Computed values

- BaSrCrTaO6 in F-43m, cubic, under an applied pressure of 4 GPa: r²SCAN (remark: not the ground state) magnetization M 0.30 μB per atom
- TiAlO3 in R-3, rhombohedral: WC magnetization M 0.20 μB per atom
- Cd2MnSe3 in P63mc, on the lattice of Cd2MnS3: HISS magnetization M 0.83 μB per atom
- Cr2NiPt5 in I4/mmm, tetragonal: r²SCAN magnetization M 0.91 μB per atom
- Ni3Cu in R-3m, rhombohedral: PBEsol+SOC magnetization M 0.39 μB per atom
- FeSi-type MnSi, +0.75% (001) biaxial strain: optB86b-vdW magnetization M 0.49 μB per atom [measured: unstrained MnSi (P213): saturation moment per atom 0.2 μB (magnetization measurement)]
- Sr2CuAuO4 in P4/mmm, tetragonal: LAK magnetization M 0.04 μB per atom
- GdSnS in P4/nmm, tetragonal: r²SCAN magnetization M 2.35 μB per atom